{"formula": "Sr4CaAl9 intermetallic", "sg": "R-3m", "case": "Ca_Sr^0 defect (14-fold site), calculated in a cell of 28 atoms", "xc": "HSE06 hybrid DFT", "average DOS within approximately ±0.4 eV of the Fermi level [states/eV per atom]": 0.365}
{"formula": "Ta2RuCoSi2 (tantalum ruthenium cobalt silicide)", "sg": "R-3m", "xc": "DFT (PBEsol)", "ΔHf [eV/atom]": -0.18}
{"formula": "Fe6CoPtNi4 intermetallic", "sg": "Cm", "xc": "r2SCAN+rVV10", "average DOS within approximately ±0.4 eV of the Fermi level [states/eV per atom]": 0.741, "spin polarization P close to the Fermi level [%]": -64.07, "max. atomic spin moment ms [μB]": 3.033}
{"formula": "AuAsO4", "sg": "I-4", "case": "O_i^0 defect, calculated in a cell of 48 atoms", "xc": "HSE06 hybrid DFT", "calculated maximum bandgap in the neighbourhood of the Fermi energy [eV]": 3.144, "calculated occupied-unoccupied gap [eV]": 3.144}
{"formula": "CaRh2B2", "sg": "Fddd", "case": "(010) surface, 6.9 Å film", "xc": "r2SCAN+SOC", "average DOS within approximately ±0.2 eV of the Fermi level [states/eV per atom]": 0.371}
{"formula": "ordered Sr0.75Ca0.25S", "sg": "P4/mmm", "case": "(110)-oriented surface, film thickness 11.8 Å", "xc": "r2SCAN+D3(BJ)-ATM", "E_surf [J m-2]": 0.55}
{"formula": "SnW3S7Se", "sg": "P3m1", "case": "v_S^0 defect (site 3 of 7), calculated in a cell of 36 atoms", "xc": "GFN1-xTB (tight binding)", "remark": "doubtful: it relaxed to a cell whose proportions differ from the given one's by over 8%", "average DOS within approximately ±0.4 eV of the Fermi level [states/eV per atom]": 0.030}
{"formula": "ordered Hf0.75Ti0.25S1.75Se0.25", "sg": "Cm", "case": "Se_S^0 defect (site 3 of 7), 36-atom supercell, elemental reference states", "xc": "rVV10", "E_form [eV]": 0.65}
{"formula": "CdHg3Zn3Te7", "sg": "R3m", "case": "neutral Te vacancy (site 2 of 7), 42-atom cell", "xc": "MS1", "calculated occupied-unoccupied gap [eV]": 0.131}
{"formula": "Sc4Ru2GaSn intermetallic", "sg": "R-3m", "case": "v_Sn^0 defect, calculated in a cell of 32 atoms", "xc": "r2SCAN meta-GGA", "remark": "doubtful: the result may have an error that comes from the set-up or the analysis", "average outward displacement of the defect's nearest neighbors [Å]": -0.085}
{"formula": "MnZrS3 (manganese zirconium sulfide)", "sg": "P21/m", "xc": "DFT (PBEsol)", "V/N [Å³ per atom]": 17.8}
{"formula": "RaHfO3 (radium hafnium oxide)", "sg": "Pm-3m", "case": "v_Ra^0 defect, calculated in a cell of 35 atoms", "xc": "DFT (PBEsol)", "net μ_spin per cell [μB]": 2, "max. atomic spin moment ms [μB]": 0.095}
{"formula": "Sc4CSe3", "sg": "Cmmm", "case": "Mo_Sc defect (12-fold site), sublattice concentration 1/16", "xc": "DFT (PBEsol)", "average DOS within approximately ±0.4 eV of the Fermi level [states/eV per atom]": 0.377}
{"formula": "TaAu5 intermetallic", "sg": "Amm2", "xc": "MVS", "average DOS within approximately ±0.4 eV of the Fermi level [states/eV per atom]": 0.480}
{"formula": "TaFePt2 intermetallic", "sg": "P4/mmm", "case": "Zn_Fe defect, sublattice concentration 1/8", "xc": "DFT (PBEsol)", "substitution energy E_sub [eV]": 0.41}
{"formula": "Zn3Cd3SeTe5", "sg": "P1", "case": "Ag_Cd defect (site 2 of 3), sublattice concentration 1/6", "xc": "r2SCAN meta-GGA", "substitution energy E_sub [eV]": 1.38}
{"formula": "VMoNi8 intermetallic", "sg": "P4/m", "xc": "r2SCAN meta-GGA", "D_calc [g cm⁻³]": 9.259, "mean nearest-neighbour distance [Å]": 2.474, "unit-cell edge length a [Å]": 5.631, "c-axis length [Å]": 3.486, "average bond length from Mo to its 12 closest atoms [Å]": 2.517, "average bond length from V to its 12 closest atoms [Å]": 2.489}
{"formula": "BiSbV2O8", "sg": "I-4", "xc": "r2SCAN meta-GGA", "V/N [Å³ per atom]": 12.4}
{"formula": "Nb7Mo", "sg": "I4/mmm", "case": "Re substituting for Mo, 1 in 4", "xc": "HSE06 hybrid DFT", "substitution energy E_sub [eV]": -0.87}
{"formula": "Ca3Zn2Ga intermetallic", "sg": "P4/mmm", "xc": "r2SCAN meta-GGA", "unit-cell edge length a [Å]": 3.630, "c-axis length [Å]": 11.11, "D_calc [g cm⁻³]": 3.638, "mean nearest-neighbour distance [Å]": 3.158, "minimum interatomic distance [Å]": 3.152}
{"formula": "Co4Pd5Ni4", "sg": "I4/m", "xc": "PET-OMat-S (machine-learned potential)", "elastic stiffness c44 [GPa]": 104.4, "frequency of the highest optical mode at Γ in the computed cell [1/cm]": 248.7, "Hill-averaged Poisson ratio": 0.318, "speed of sound (longitudinal, polycrystalline) [km/s]": 5.094, "aggregate shear-wave velocity VS [km/s]": 2.633, "Debye temperature from elastic constants [K]": 376.2}
{"formula": "Y3PtGa3Sn2", "sg": "P-62m", "case": "(10-10) surface, 18.8 Å film", "xc": "r2SCAN meta-GGA", "work function [eV]": 3.30}
{"formula": "MnFeSi2 (manganese iron silicide)", "sg": "P4/mmm", "case": "v_Si^0 defect, calculated in a cell of 32 atoms", "xc": "DFT (PBEsol)", "average DOS within approximately ±0.4 eV of the Fermi level [states/eV per atom]": 0.738, "spin polarization P close to the Fermi level [%]": -23.47, "net μ_spin per cell [μB]": 7.12, "max. atomic spin moment ms [μB]": 1.276}
{"formula": "Co2AuTe4 (cobalt gold telluride)", "sg": "I41/amd", "xc": "HSE06 hybrid DFT", "average DOS within approximately ±0.4 eV of the Fermi level [states/eV per atom]": 0.258}
{"formula": "TiAgZnIn intermetallic", "sg": "P4mm", "case": "(110)-oriented surface, film thickness 4.2 Å", "xc": "HSE06 hybrid DFT", "remark": "doubtful: it includes the strain energy of another functional's geometry", "E_surf [J m-2]": 1.13}
{"formula": "Zr3CoSi2 (zirconium cobalt silicide)", "sg": "Pnma", "case": "(001)-oriented surface, film thickness 10.3 Å", "xc": "HSE06 hybrid DFT", "calculated bandgap [eV]": 0.00}
{"formula": "FeIr2", "sg": "C2/c", "case": "neutral Ir vacancy (next to 4 Fe and 8 Ir), 48-atom cell", "xc": "r2SCAN meta-GGA", "average outward displacement of the defect's nearest neighbors [Å]": -0.045, "largest displacement magnitude among host-lattice atoms [Å]": 0.073}
{"formula": "Ge7S2Se2Te3", "sg": "Cm", "case": "Ge_Te^0 defect (site 2 of 3), 56-atom supercell, elemental reference states", "xc": "DFT-LDA", "E_form [eV]": 1.39}
{"formula": "PtAg3Zn4", "sg": "P4/mmm", "case": "(110) surface, 6.1 Å film", "xc": "DFT (PBEsol)", "remark": "doubtful", "average DOS within approximately ±0.2 eV of the Fermi level [states/eV per atom]": 0.472}
{"formula": "YTiNbIr2 intermetallic", "sg": "I-4m2", "case": "(100)-oriented surface, film thickness 8.6 Å", "xc": "rev-vdW-DF2", "remark": "doubtful: it includes the strain energy of another functional's geometry", "E_surf [J m-2]": 2.13}
{"formula": "In8GaBi2 intermetallic", "sg": "Immm", "case": "(001)-oriented surface, film thickness 8.1 Å", "xc": "r2SCAN+SOC", "average DOS within approximately ±0.2 eV of the Fermi level [states/eV per atom]": 0.496}
{"formula": "Mg3La3PdAu2 intermetallic", "sg": "P31m", "xc": "DFT (PBEsol)", "average DOS within approximately ±0.4 eV of the Fermi level [states/eV per atom]": 0.858}